isolated neutral La–W diatomic system, lowest-energy state found, with respect to the isolated atoms | scalar-relativistic MP2 (remark: not checked against measurements) | two-body interaction energy at 0.4 Å separation 8758.2 eV | two-body interaction energy at 0.7 Å separation 1364.2 eV | two-body interaction energy at 0.8 Å separation 805.0 eV
methyl-terminated OSG (SiCOH) with Me/Si ≈ 0.67 (Si$_{27}$C$_{18}$O$_{45}$H$_{54}$ cell), reaction Si-O + HBr → Si-Br + H-O of one molecule with one Si-O bond, for one representative 1.62 Å Si–O bond, attacked Si coordinated by 3 O and 1 C, leaving O by 2 Si, Si–O–Si angle 150° | r²SCAN on r²SCAN+rVV10 geometries (remark: not checked against measurements; the glass is a bond-switching model) | energy of the pre-reaction complex relative to the gas-phase molecule and the bare glass 0.02 eV
Ru(0001), with a quarter layer of O in hcp hollows (2×2), C atom (in C6H5S; bonded to H and 2 C, and to O of the surface) of reacted PhSH (split into C6H5S (on O and Ru) and H (on Ru)), coverage 0.99 per nm² | RPBE ΔSCF on r²SCAN+rVV10 geometries (remark: not checked against measurements; other products may be lower) | core-level C 1s binding-energy shift (relative to C bonded to H and 2 C in gaseous PhSH, 1.39 and 1.40 Å from its heavy neighbours, after adding the adsorbate-free surface's work function) 0.45 eV
acid–base equilibrium [Y(NH$_{3}$)(H$_{2}$O)$_{7}$]³⁺ ⇌ H⁺ + [Y(NH$_{3}$)(OH)(H$_{2}$O)$_{6}$]²⁺ in aqueous medium | DLPNO-CCSD(T)/CBS//B3LYP-D4 plus ωB97M-V/SMD solvation with no outer waters and a literature proton hydration energy (remark: the same calculation in ωB97M-V/SMD missed its lab check; the method's mean absolute error on like measurements is 4.4 log units) | acid dissociation constant (pKa) at 25 °C 8.9
Zn-Mo co-doped wurtzite AlN with 6.25% Zn and 2.08% Mo on the cation sites, stress-free, Al$_{44}$Zn$_{3}$MoN$_{48}$ SQS supercell, one configuration | PBEsol (remark: the same calculation in r2SCAN+rVV10 missed its lab check) | ε$_{∞}$ perpendicular to c 4.93 | electronic dielectric constant along [0001] 5.33
amorphous multicomponent oxide with In, Ga and Zn cations in a mole ratio of 10:1:1, O atom (neighbours In at 2.19 Å (which has 6 O), In at 2.20 Å (5 O), In at 2.25 Å (6 O)), quenched structure 4, no defects, broadening of 1 eV, energy axis shifted so the ZnO peak matches experiment | r²SCAN with half a core hole (remark: such values missed their lab check; a learned potential made the glass) | oxygen K-edge XAS onset (0.25 Mb cross-section threshold) 530.88 eV | normalized first moment of the O K-edge XAS spectrum over 528–548 eV 537.79 eV | O K-edge XANES peak energy (peak 1 of 3) 533.0 eV | E$_{peak}$ (O K-edge XAS, 2nd of 3 peaks) 535.9 eV | energy position of peak 3 of 3 in the O K-edge absorption spectrum 539.2 eV
AlH(CH$_{3}$) adsorbed on the CH$_{3}$-precovered Al-terminated θ-CuAl$_{2}$(001) surface (6.8 CH$_{3}$/nm²), supercell area of 1.46 nm² | rev-vdW-DF2 (remark: the surface itself rearranges; the layer rearranges into a higher form than its reference, and a lower one may exist) | shortest Al–Cu bond length between adsorbate and surface 2.51 Å | minimum Al-Al bond length between adsorbate and surface 2.62 Å | shortest H–Al bond length between adsorbate and surface 1.75 Å | adsorbate Al–C bond length 1.97 Å | adsorbate C–H bond length 1.10 Å | adsorbate Al–H bond length 1.73 Å
SiO$_{2}$-capped Si$_{0.75}$Ge$_{0.25}$(001) pseudomorphically strained to silicon, Si atom (bonded to 2 O at 1.63 to 1.83 Å and 2 Si at 2.36 to 2.37 Å; 2.4 Å from the defect's centre; 0.7 Å into the Si0.75Ge0.25 from the interface) at interstitial H (charge +1; 1.0 Å into the amorphous SiO2 from the interface) in a stack | r²SCAN ΔSCF on HSE06 geometries (remark: atoms' shifts narrowly missed their lab check; one small model of the interface; the alloy is an ordered stand-in; the frozen core made Si's shifts 12% too large in test molecules) | Si 2p BE shift vs. the same atom without the defect 0.84 eV
amorphous multicomponent oxide with In, Ga and Zn cations in a mole ratio of 1:2:1, In atom (bonded to 5 O; to 6 O without the defect; 3.91 Å from the defect) at an O vacancy (charge 0; the missing O was bonded to 3 Ga; nearest metals Ga at 1.5 Å, Ga at 1.7 Å, Ga at 2.6 Å, Ga at 3.4 Å and Zn at 3.4 Å) | LAK on r²SCAN geometries (remark: such values missed their lab check, which had only other elements; a learned potential made the glass) | nuclear quadrupole interaction constant C_Q(¹¹⁵In) 190 MHz
freestanding (111)-oriented film of cubic HfO$_{2}$ (P$\bar{4}$3m, 4 cation layers thick), pristine surface, fixed symmetry | HSE06 on r²SCAN+rVV10 geometries (remark: not checked against measurements; keeps its phase only while its symmetry is held; the k-mesh can miss a band edge) | electron affinity from the bulk band edge for the surface with the higher vacuum level 2.39 eV | bulk-based EA of the surface with the lower E$_{vac}$ 2.35 eV
gaseous IrBr(CO)⁺, cation of: bromo(carbonyl)iridium | ωB97M-V//ωB97X-D3(BJ) | spin degeneracy of the electronic ground state 2
fluorinated silicate glass (SiOF) containing 7 at.% F (Si$_{36}$F$_{8}$O$_{68}$ cell), one H2O molecule, lowest-energy site in one cell, centered 2.85 Å from the nearest atom of the pristine glass, shortest contact H–F 1.93 Å | r²SCAN on r²SCAN+rVV10 geometries (remark: not checked against measurements; the glass is a bond-switching model) | E(host + dissolved gas) − E(host) − E(free gas) -0.33 eV